Computed values

* Ni2AgSbTe4 (I-42m): DFT (r2SCAN) mass density 6.341 g/cm³, mean nearest-neighbour distance 2.555 Å, lattice parameter a 6.009 Å, lattice parameter c 12.44 Å, avg. NN distance at the Ni site (4 neighbors) 2.465 Å
* Y4Sr3O9 (R3): hybrid DFT (HSE06) mass density 4.932 g/cm³, mean nearest-neighbour distance 2.265 Å, lattice parameter a 5.939 Å, lattice parameter c 25.21 Å, avg. NN distance at the Y site (6 neighbors) 2.283 Å
* Heusler MnNi2Sb: DFT (PBEsol) mass density 9.164 g/cm³, mean nearest-neighbour distance 2.587 Å, lattice parameter a 5.973 Å, avg. NN distance at the Sb site (8 neighbors) 2.587 Å [experimental value: a = 6.004 Å (L21, 298 K)]
* CdBr3 (C2): DFT (PBEsol) mass density 4.134 g/cm³, mean nearest-neighbour distance 2.580 Å, lattice parameter a 12.11 Å, cell length b 6.276 Å, lattice parameter c 8.898 Å, conventional unit-cell parameter β 123.2 deg
* WNb3Se8 (P-6m2): r2SCAN+D3(BJ) mass density 6.964 g/cm³, mean nearest-neighbour distance 2.580 Å, lattice parameter a 3.414 Å, lattice parameter c 25.86 Å, avg. NN distance at the Nb site (6 neighbors) 2.588 Å
* Ru7Mo6 (R-3m): DFT (r2SCAN) mass density 11.03 g/cm³, mean nearest-neighbour distance 2.530 Å, lattice parameter a 5.040 Å, lattice parameter c 26.34 Å, average Ru-site bond length (first coordination sphere) 2.694 Å
* Mg4Au8Al3Si (Pm-3m): DFT (r2SCAN) mass density 11.09 g/cm³, mean nearest-neighbour distance 2.773 Å, lattice parameter a 6.438 Å, avg. NN distance at the Au site (14 neighbors) 2.973 Å
* C2N4O4Te3 (C2/c): r2SCAN+D3(BJ) mass density 3.837 g/cm³, mean nearest-neighbour distance 1.515 Å, lattice parameter a 14.13 Å, cell length b 9.106 Å, lattice parameter c 8.749 Å, conventional unit-cell parameter β 125.9 deg
* Bi3InSe2Te4 (Imm2): DFT (r2SCAN) mass density 7.460 g/cm³, mean nearest-neighbour distance 3.033 Å, lattice parameter a 4.350 Å, cell length b 6.281 Å, lattice parameter c 22.98 Å, avg. NN distance at the Bi site (6 neighbors) 3.145 Å
* KPH (P1): hybrid DFT (HSE06) mass density 1.515 g/cm³, mean nearest-neighbour distance 1.875 Å, lattice parameter c 6.091 Å, average K-site bond length (first coordination sphere) 3.251 Å
* ZnPd (Pmmn): DFT (r2SCAN) mass density 9.965 g/cm³, mean nearest-neighbour distance 2.600 Å, lattice parameter a 2.820 Å, cell length b 3.825 Å, lattice parameter c 5.309 Å, avg. NN distance at the Zn site (12 neighbors) 2.725 Å
* Ta2K2Se3S (P3m1): DFT (PBEsol) mass density 6.891 g/cm³, mean nearest-neighbour distance 2.708 Å, lattice parameter a 3.507 Å, lattice parameter c 16.04 Å, avg. NN distance at the K site (6 neighbors) 3.149 Å
* Pb2TeSe6 (P-31m): r2SCAN+D3(BJ) mass density 7.266 g/cm³, mean nearest-neighbour distance 2.887 Å, avg. NN distance at the Pb site (6 neighbors) 2.910 Å
* Al2NiPt (P4/mmm): DFT (r2SCAN) mass density 9.777 g/cm³, mean nearest-neighbour distance 2.539 Å, lattice parameter a 2.973 Å, lattice parameter c 5.912 Å, minimum pair distance r_min around Pt sites 2.638 Å
* InGa3PNSb2 (Pmm2): DFT (r2SCAN) mass density 5.598 g/cm³, mean nearest-neighbour distance 2.391 Å, lattice parameter a 3.917 Å, cell length b 4.061 Å, lattice parameter c 11.42 Å, avg. NN distance at the Sb site (4 neighbors) 2.676 Å
* Ga5FeEr (P4/mmm): DFT (PBEsol) mass density 8.249 g/cm³, mean nearest-neighbour distance 2.577 Å, lattice parameter a 4.157 Å, lattice parameter c 6.660 Å, avg. NN distance at the Er site (14 neighbors) 2.986 Å
* Sn2InAlBa4P2 (Pm): DFT (PBEsol) mass density 4.782 g/cm³, mean nearest-neighbour distance 2.750 Å, lattice parameter a 7.945 Å, cell length b 4.635 Å, lattice parameter c 9.733 Å, conventional unit-cell parameter β 106.4 deg
* A15 SnNb3, +0.8% uniaxial strain along [001]: DFT (r2SCAN) mass density 8.845 g/cm³, mean nearest-neighbour distance 2.702 Å, minimum distance from Sn to its nearest neighbors 2.960 Å, d_max from Sn to its first coordination shell 2.970 Å, average Poisson strain -0.399 % [experimental value: unstrained SnNb3 (Pm-3n): density = 8.92 g/cm³]
* Al2Ga2Yb (I4/mmm): DFT (r2SCAN) mass density 6.357 g/cm³, mean nearest-neighbour distance 2.649 Å
* Ta2InYO8 (P2): DFT (r2SCAN) mass density 7.682 g/cm³, mean nearest-neighbour distance 1.972 Å, lattice parameter a 4.992 Å, cell length b 5.765 Å, lattice parameter c 5.216 Å, conventional unit-cell parameter β 92.70 deg
* C16H14IN3S2 (P1), at 4.5 GPa: r2SCAN+D3(BJ) mass density 2.213 g/cm³, mean nearest-neighbour distance 1.214 Å, minimum distance from H to its nearest neighbors 1.071 Å, d_max from H to its first coordination shell 1.089 Å, dilatation ΔV/V -18.13 %
* ScNaTe2 (P63/mmc): DFT (PBEsol) mass density 4.709 g/cm³, mean nearest-neighbour distance 2.992 Å, lattice parameter a 4.163 Å, lattice parameter c 15.19 Å, avg. NN distance at the Te site (6 neighbors) 3.069 Å
* CdMg4S4Te (I4/m): DFT (r2SCAN) mass density 3.884 g/cm³, mean nearest-neighbour distance 2.566 Å, lattice parameter a 8.557 Å, lattice parameter c 5.436 Å, avg. NN distance at the Mg site (6 neighbors) 2.697 Å
* AlIn3Sb4 (C2/m), C2/m order with 46% unlike pairs: DFT (PBEsol) mass density 6.754 g/cm³, mean nearest-neighbour distance 2.932 Å, lattice parameter a 14.72 Å, cell length b 8.440 Å, lattice parameter c 7.218 Å, conventional unit-cell parameter β 109.7 deg